crystal & system & theory & remark & thermochemical threshold energy at 0 K [eV] \\
\hline
gas-phase dissociative ionization e⁻ + ScPhCl2 → ScPhCl + Cl⁺ + 2 e⁻ & - & ωB97M-V//ωB97X-D3(BJ) & not checked against measurements & 18.22 \\
gas-phase dissociative electron attachment e⁻ + SbCl2(NEt2) → SbCl(NEt2)⁻ + Cl & - & r²SCAN-D4//ωB97X-D3(BJ) & not checked against measurements & 2.07 \\
gas-phase ion-pair formation e⁻ + MgCp(vinyl) → Mg(vinyl)⁺ + Cp⁻ + e⁻ & - & PBE0-D3(BJ)//ωB97X-D3(BJ) & not checked against measurements & 8.54 \\
gas-phase ion-pair formation e⁻ + HfCl2(OMe)2 → HfCl2(OMe)⁺ + OCH3⁻ + e⁻ & - & CCSD(T)//ωB97X-D3(BJ) & not checked against measurements & 10.93 \\
gas-phase dissociative electron attachment e⁻ + Ti(vinyl)4 → Ti(vinyl)3⁻ (rearranged) + C2H3 & - & CCSD(T)//ωB97X-D3(BJ) & not checked against measurements; a ground state's spin is unsure & 2.30 \\
gas-phase ion-pair formation e⁻ + SeH(OSiMe3) → SeH⁻ + OSiMe3⁺ (rearranged) + e⁻ & - & CCSD(T)//ωB97X-D3(BJ) & not checked against measurements & 6.62 \\
gas-phase dissociative ionization e⁻ + Rh(iPr-amd)(C2H4) → Rh(C2H4) + iPr-amd⁺ (rearranged) + 2 e⁻ & iPr-amd: N,N'-diisopropylacetamidinato & PBE0-D3(BJ)//ωB97X-D3(BJ) & not checked against measurements & 8.69 \\
gas-phase dissociative electron attachment e⁻ + Zr(allyl)Cl3 → Zr(allyl)Cl2 + Cl⁻ & - & CCSD(T)//ωB97X-D3(BJ) & not checked against measurements & 0.89 \\
the gas-phase ion-pair formation e⁻ + LaEt2(OH) → LaEt2⁺ + OH⁻ + e⁻ & - & ωB97M-V//ωB97X-D3(BJ) & not checked against measurements & 8.32 \\
gas-phase ion-pair formation e⁻ + Ge(allyl)Me3 → GeMe3⁺ + allyl⁻ + e⁻ & - & CCSD(T)//ωB97X-D3(BJ) & not checked against measurements & 8.73 \\
gas-phase dissociative ionization e⁻ + MnCp(CO)2(NCMe) → MnCp(CO)(NCMe)⁺ + CO + 2 e⁻ & NCMe: acetonitrile & PBE0-D3(BJ)//ωB97X-D3(BJ) & not checked against measurements; a ground state's spin is unsure & 6.91 \\
gas-phase dissociative ionization e⁻ + NbF4(OtBu) → NbF4 + OtBu⁺ (rearranged) + 2 e⁻ & - & ωB97M-V//ωB97X-D3(BJ) & not checked against measurements & 9.85 \\
the gas-phase dissociative electron attachment e⁻ + RhCp(OH2) → Rh(OH2) + Cp⁻ & - & CCSD(T)//ωB97X-D3(BJ) & not checked against measurements; a ground state's spin is unsure & 1.87 \\
gas-phase dissociative electron capture by [WCl5(py)] producing Cl⁻ and neutral [WCl4(py)] & py: pyridine & ωB97M-V//ωB97X-D3(BJ) & not checked against measurements & -0.96 \\
gas-phase dissociative electron attachment e⁻ + Si(GeH3)(NMe2)3 → Si(GeH3)(NMe2)2⁻ + NMe2 & - & ωB97M-V//ωB97X-D3(BJ) & not checked against measurements & 2.60 \\
gas-phase dissociative ionization e⁻ + Cu(nacnac)(CNMe) → Cu(nacnac)⁺ + CNMe + 2 e⁻ & CNMe: methyl isocyanide, nacnac: N,N'-dimethyl-2,4-pentanediiminato & ωB97M-V//ωB97X-D3(BJ) & not checked against measurements & 8.01 \\